formula  symmetry  functional  result
TiNiIrPt  #47  DFT (r2SCAN)  average Bader volume of Ti 8.5 Å^3; average Bader volume of Ni 10.9 Å^3; average Bader volume of Ir 17.6 Å^3; average Bader volume of Pt 17.6 Å^3
Y2Sc  #160  DFT (r2SCAN)  average Bader volume of Y 30.4 Å^3; average Bader volume of Sc 27.6 Å^3
LaY3  #166  DFT (r2SCAN)  average Bader volume of La 37.3 Å^3; average Bader volume of Y 34.0 Å^3
Hf2In4Ga  #127  DFT (r2SCAN)  average Bader volume of Hf 16.9 Å^3; average Bader volume of In 25.3 Å^3; average Bader volume of Ga 20.6 Å^3
C12H28O4P2S4  #2  r²SCAN+rVV10  average Bader volume of C 8.9 Å^3; average Bader volume of H 7.0 Å^3; average Bader volume of P 5.6 Å^3; average Bader volume of O 14.5 Å^3; average Bader volume of S 31.5 Å^3
CaYAg  I4mm  DFT (r2SCAN)  average Bader volume of Ca 17.8 Å^3; average Bader volume of Y 31.4 Å^3; average Bader volume of Ag 38.3 Å^3
DyPdGa2  Cmcm  DFT (r2SCAN)  average Bader volume of Dy 16.5 Å^3; average Bader volume of Pd 21.1 Å^3; average Bader volume of Ga 17.6 Å^3
LiYSiO4  #62  DFT (r2SCAN)  average Bader volume of Li 3.3 Å^3; average Bader volume of Y 12.7 Å^3; average Bader volume of Si 2.8 Å^3; average Bader volume of O 16.2 Å^3
Cu2Au3Al2  #12  DFT (r2SCAN)  average Bader volume of Cu 14.4 Å^3; average Bader volume of Au 21.1 Å^3; average Bader volume of Al 7.2 Å^3
Hf4TiIn  C2/m  DFT (r2SCAN)  average Bader volume of Hf 21.6 Å^3; average Bader volume of Ti 15.7 Å^3; average Bader volume of In 25.4 Å^3
Cu4TiSe4  #121  DFT (r2SCAN)  average Bader volume of Cu 14.9 Å^3; average Bader volume of Ti 10.2 Å^3; average Bader volume of Se 26.9 Å^3
Ti5Fe4Pt  #123  DFT (r2SCAN)  average Bader volume of Ti 10.1 Å^3; average Bader volume of Fe 16.9 Å^3; average Bader volume of Pt 21.5 Å^3
K2AgVCl6  C2/m  r²SCAN+U+rVV10  average Bader volume of K 21.4 Å^3; average Bader volume of Ag 19.8 Å^3; average Bader volume of V 9.3 Å^3; average Bader volume of Cl 29.7 Å^3
NiCu5Ga2  #55  DFT (r2SCAN)  average Bader volume of Ni 12.0 Å^3; average Bader volume of Cu 11.7 Å^3; average Bader volume of Ga 12.4 Å^3
NbV3Se2S6  #25  r²SCAN+rVV10  average Bader volume of Nb 12.1 Å^3; average Bader volume of V 9.3 Å^3; average Bader volume of Se 25.3 Å^3; average Bader volume of S 23.0 Å^3
V3Ni4As4  #6  DFT (r2SCAN)  average Bader volume of V 10.5 Å^3; average Bader volume of Ni 12.1 Å^3; average Bader volume of As 18.5 Å^3
Cs2NbTe3  Cmcm  r²SCAN+rVV10  average Bader volume of Cs 41.4 Å^3; average Bader volume of Nb 18.2 Å^3; average Bader volume of Te 51.8 Å^3
BeIn2S4  #121  DFT (r2SCAN)  average Bader volume of Be 2.0 Å^3; average Bader volume of In 18.6 Å^3; average Bader volume of S 30.1 Å^3
Ni14AlSb  #123  DFT (r2SCAN)  average Bader volume of Ni 11.3 Å^3; average Bader volume of Al 5.6 Å^3; average Bader volume of Sb 15.3 Å^3
Mg2Co3Si  P63/mmc  DFT (r2SCAN)  average Bader volume of Mg 5.5 Å^3; average Bader volume of Co 16.8 Å^3; average Bader volume of Si 18.2 Å^3
Zn8Al  I4/mmm  DFT (r2SCAN)  average Bader volume of Zn 15.2 Å^3; average Bader volume of Al 13.7 Å^3
RbSnVCl6  #149  r²SCAN+U+rVV10  average Bader volume of Rb 28.6 Å^3; average Bader volume of Sn 22.2 Å^3; average Bader volume of V 9.5 Å^3; average Bader volume of Cl 33.4 Å^3
SrCuZn11  C2/m  DFT (r2SCAN)  average Bader volume of Sr 17.7 Å^3; average Bader volume of Cu 14.3 Å^3; average Bader volume of Zn 15.5 Å^3
Lu3Al5O12  #230  DFT (r2SCAN)  average Bader volume of Lu 11.3 Å^3; average Bader volume of Al 3.4 Å^3; average Bader volume of O 13.3 Å^3